Formula; Symmetry; System; Theory; Remark; Result
Au12Ge; Im-3; Cu substituting for Au, 4.17% Cu; r²SCAN; doubtful; density of electronic states g(E) within roughly 0.4 eV on either side of the Fermi level 0.343 states/eV per atom
Ni2Ge; P63/mmc; -; vdW-DF-cx; -; density of electronic states g(E) within roughly 0.4 eV on either side of the Fermi level 0.591 states/eV per atom
Al4Ga2N5As; Cm, No. 8; C at the N position (site 2 of 5), sublattice concentration 1/10; LDA; -; density of electronic states g(E) within roughly 0.4 eV on either side of the Fermi level 0.026 states/eV per atom
WSiC2; R3m, No. 160; Sb at the W position (site 2 of 4), 6.25% Sb doping; PBEsol; -; density of electronic states g(E) within roughly 0.4 eV on either side of the Fermi level 0.336 states/eV per atom
ReW3Se7Te; Pm, No. 6; P at the Se position (site 1 of 7), 14.3% P doping; rVV10; doubtful: the average over energy may be far from the value at the Fermi level itself, and can even change the other way; density of electronic states g(E) within roughly 0.4 eV on either side of the Fermi level 0.100 states/eV per atom
4H-RuBaO3; -; -; r²SCAN+rVV10; -; density of electronic states g(E) within roughly 0.4 eV on either side of the Fermi level 0.578 states/eV per atom
GaCr6Ge; Pm-3, No. 200; Sn at the Ga position, sublattice concentration 1/4; r²SCAN; -; density of electronic states g(E) within roughly 0.4 eV on either side of the Fermi level 0.710 states/eV per atom
trigonal BaSi2; P-3m1; Ta substituting for Ba, 5.56% Ta; HSE06; -; density of electronic states g(E) within roughly 0.4 eV on either side of the Fermi level 0.281 states/eV per atom
Ta4ZrC3; P63/mmc, No. 194; Ge at the C position (site 1 of 2), 5.56% Ge doping; HSE06; -; density of electronic states g(E) within roughly 0.4 eV on either side of the Fermi level 0.350 states/eV per atom
Ni4ScMg; F-43m, No. 216; -; revTPSS; -; density of electronic states g(E) within roughly 0.4 eV on either side of the Fermi level 0.820 states/eV per atom
HfZr3V3N7; R3m; Sn substituting for V (site 1 of 3), 16.7% Sn; SG4; -; density of electronic states g(E) within roughly 0.4 eV on either side of the Fermi level 0.471 states/eV per atom
Al2C; P-3m1, No. 164; Sn at the Al position, sublattice concentration 1/18; LDA; -; density of electronic states g(E) within roughly 0.4 eV on either side of the Fermi level 0.142 states/eV per atom
CuCo; P3m1, No. 156; Ni at the Co position (site 5 of 7), 14.3% Ni doping; MVS; -; "density of electronic states g(E) within roughly 0.4 eV on either side of the Fermi level 0.673 states/eV per atom; spin polarization near E_F -58.80 %; net spin magnetisation per cell 11.34 Bohr magnetons; largest local magnetic moment (spin contribution) 1.875 Bohr magnetons"
Sn6Ru4Y; I-42m, No. 121; -; HISS; -; density of electronic states g(E) within roughly 0.4 eV on either side of the Fermi level 0.432 states/eV per atom
CuPt2; P3m1, No. 156; neutral Cu vacancy (next to 5 Cu and 7 Pt), 36 atoms per supercell; PBEsol; -; density of electronic states g(E) within roughly 0.4 eV on either side of the Fermi level 0.855 states/eV per atom
Cr9W3Mo; R3m, No. 160; -; r²SCAN+rVV10; -; "density of electronic states g(E) within roughly 0.4 eV on either side of the Fermi level 1.043 states/eV per atom; mixing energy relative to W4Cr9 and Mo4Cr9 in the R-3m structure -1.497 meV per atom"
Pd4CaSr3P4; Pmm2, No. 25; -; r²SCAN; -; "density of electronic states g(E) within roughly 0.4 eV on either side of the Fermi level 0.445 states/eV per atom; isotropic shear modulus μ (Hill approximation) 36.05 GPa; aggregate Young's modulus Y (VRH) 94.33 GPa; isotropic Poisson ratio (VRH) 0.308; longitudinal wave speed c_L in a polycrystal 4.872 km/s; transverse wave speed c_T in a polycrystalline solid 2.565 km/s"
CrW4NbN6; P-6m2, No. 187; -; PBEsol; not the ground state; "density of electronic states g(E) within roughly 0.4 eV on either side of the Fermi level 0.576 states/eV per atom; spin polarization near E_F 7.19 %; largest local magnetic moment (spin contribution) 0.406 Bohr magnetons"
CuNi4Ti; F-43m, No. 216; Mo at the Ti position, sublattice concentration 1/4; HSE06; -; density of electronic states g(E) within roughly 0.4 eV on either side of the Fermi level 0.490 states/eV per atom
PtYbGe; Pnma, No. 62; -; SCAN+rVV10; -; density of electronic states g(E) within roughly 0.4 eV on either side of the Fermi level 0.455 states/eV per atom
Al3N2As; P63mc; neutral H interstitial, 48-atom cell; r²SCAN+SOC; -; density of electronic states g(E) within roughly 0.4 eV on either side of the Fermi level 0.065 states/eV per atom
Al2Ni6Y3; Im-3m, No. 229; Zn at the Al position, sublattice concentration 1/8; r²SCAN+SOC; -; density of electronic states g(E) within roughly 0.4 eV on either side of the Fermi level 0.589 states/eV per atom
Sr3Pd4Sn7; P-1; Ag substituting for Pd (5-fold site), 1 in 8; WC; -; density of electronic states g(E) within roughly 0.4 eV on either side of the Fermi level 0.452 states/eV per atom
BiCuYb; Cmc21, No. 36; -; mBEEF; -; density of electronic states g(E) within roughly 0.4 eV on either side of the Fermi level 0.085 states/eV per atom
PtZr2HfTe8; P3m1, No. 156; -; LDA; -; density of electronic states g(E) within roughly 0.4 eV on either side of the Fermi level 0.326 states/eV per atom
Cu4Pd3; R-3, No. 148; -; WC; doubtful; density of electronic states g(E) within roughly 0.4 eV on either side of the Fermi level 0.590 states/eV per atom
Ba3SrMg4; P4/mmm; -; HSE06; -; density of electronic states g(E) within roughly 0.4 eV on either side of the Fermi level 0.830 states/eV per atom
Ag15Pt19Zn2; Cm, No. 8; far configuration; PBEsol; -; density of electronic states g(E) within roughly 0.4 eV on either side of the Fermi level 0.707 states/eV per atom
B2 AlNi; -; -; TASK; -; density of electronic states g(E) within roughly 0.4 eV on either side of the Fermi level 0.400 states/eV per atom
WRuO5; Pmma, No. 51; N at the O position (next to 2 Ru), sublattice concentration 1/20; PBEsol; doubtful: the average over energy may be far from the value at the Fermi level itself, and can even change the other way; density of electronic states g(E) within roughly 0.4 eV on either side of the Fermi level 0.240 states/eV per atom
VMo4Si3; I4/mcm; -; vdW-DF3-opt2; -; density of electronic states g(E) within roughly 0.4 eV on either side of the Fermi level 0.641 states/eV per atom
infinite-layer CuCaO2; -; Sc at the Ca position, sublattice concentration 1/8; PBEsol; -; density of electronic states g(E) within roughly 0.4 eV on either side of the Fermi level 0.165 states/eV per atom